{"formula": "ordered WS1.5Te0.5", "sg": "C2/m, No. 12", "case": "two-dimensional crystal, thickness 1 layer", "xc": "r2SCAN-L", "remark": "doubtful: it includes the strain energy of another functional's geometry", "enthalpy of formation [eV per atom]": -0.66}